Computed values

rhombohedral ZrSiC2 (R3m, no. 160), +0.75% [0001] uniaxial strain | r²SCAN | lowest optical phonon frequency at Γ (imaginary shown as negative) 143.4 cm-1 | mean clamped-ion dielectric constant 12.46 | zero-frequency electronic refractive index (directional average) 3.530
rhombohedral ordered CoGe0.25Si0.75 (R3, no. 146) | PBE | lowest optical phonon frequency at Γ (imaginary shown as negative) 172.0 cm-1
alpha-NiS (P63/mmc, no. 194), applied [11-20]–[1-100] shear of +3.6% | r²SCAN | lowest optical phonon frequency at Γ (imaginary shown as negative) 85.07 cm-1
RuSi2 (Fm-3m), on the lattice of NiSi2 | PBE | lowest optical phonon frequency at Γ (imaginary shown as negative) 339.2 cm-1
NiAl2 (P-3m1), -2.4% uniaxial strain along [0001], other dimensions held | PBEsol | lowest optical phonon frequency at Γ (imaginary shown as negative) 185.4 cm-1
orthorhombic Na3B2Ta2NbO12 (Amm2, no. 38) | SevenNet-l3i5 (machine-learned potential) | lowest optical phonon frequency at Γ (imaginary shown as negative) -88.19 cm-1
trigonal ZrTi2W3N6 (P3m1, no. 156) | PET-OMAD-S (machine-learned potential) | lowest optical phonon frequency at Γ (imaginary shown as negative) 74.54 cm-1
tetragonal Hf2Cd (I4/mmm, no. 139) | PBEsol | lowest optical phonon frequency at Γ (imaginary shown as negative) 96.52 cm-1
tetragonal Na4AuTl3 (P-4m2, no. 115) | PET-OMAD-S (machine-learned potential) | lowest optical phonon frequency at Γ (imaginary shown as negative) 23.19 cm-1
trigonal CdZnSeTe (P3m1, no. 156) | r²SCAN | lowest optical phonon frequency at Γ (imaginary shown as negative) 35.71 cm-1
hexagonal InAlS3 (P63/mmc, no. 194), 6 GPa | PBE | lowest optical phonon frequency at Γ (imaginary shown as negative) 43.32 cm-1 | mean clamped-ion dielectric constant 7.313 | zero-frequency electronic refractive index (directional average) 2.704
cubic GeTiO3 | LAK | lowest optical phonon frequency at Γ (imaginary shown as negative) -249.5 cm-1
trigonal InGa5P5As (P3m1, no. 156), -1% [0001] uniaxial strain | PBE | lowest optical phonon frequency at Γ (imaginary shown as negative) 41.92 cm-1
Al8P3As5 (Pm) | PET-OMat-S (machine-learned potential) | lowest optical phonon frequency at Γ (imaginary shown as negative) 60.86 cm-1
SnPbS2 (P4/mmm) | PBE | lowest optical phonon frequency at Γ (imaginary shown as negative) -88.69 cm-1
ε-HfH2 | PBEsol (remark: doubtful) | lowest optical phonon frequency at Γ (imaginary shown as negative) 1078 cm-1
trigonal ordered ZnSe0.5Te0.5 (P3m1, no. 156) | r²SCAN | lowest optical phonon frequency at Γ (imaginary shown as negative) 47.45 cm-1
rhombohedral GeTe, (0001) biaxial strain, ε = -1.6% | PET-MAD-S 1.6 (machine-learned potential) | lowest optical phonon frequency at Γ (imaginary shown as negative) 123.3 cm-1
tetragonal PbAs2Sb2O9 (I4/mmm, no. 139) | MACE-MPA-0 (machine-learned potential) | lowest optical phonon frequency at Γ (imaginary shown as negative) -267.4 cm-1
trigonal Al5GaP6 (P31m, no. 157), (0001) biaxial strain, ε = +1.6% | r2SCAN+D3(BJ)-ATM | lowest optical phonon frequency at Γ (imaginary shown as negative) 103.8 cm-1
TaNbP2 (P4/mmm) | PET-OMAD-S (machine-learned potential) | lowest optical phonon frequency at Γ (imaginary shown as negative) -189.4 cm-1
rhombohedral ScGa2AlO6 (R3, no. 146) | MACE-MPA-0 (machine-learned potential) | lowest optical phonon frequency at Γ (imaginary shown as negative) 175.0 cm-1
wurtzite GaAs (P63mc, no. 186), (0001) biaxial strain, ε = -2.4% | PET-OMat-S+D3(BJ) (machine-learned potential) | lowest optical phonon frequency at Γ (imaginary shown as negative) 46.88 cm-1
c-BP, -1% [110] uniaxial strain | GFN1-xTB (tight binding) | lowest optical phonon frequency at Γ (imaginary shown as negative) 784.0 cm-1